Simulation summary

## Al5In2GaSb4As4 (P1)
DFT (PBEsol) results
formation energy per atom: -0.05 eV atom⁻¹